Compound & Symmetry & Theory & Average Bader charge of Na [e] & Average Bader charge of Ce [e] & Average Bader charge of S [e] \\
\hline
Na5Ce3S8 & No. 166 & r2SCAN meta-GGA & 0.87 & 1.96 & -1.28 \\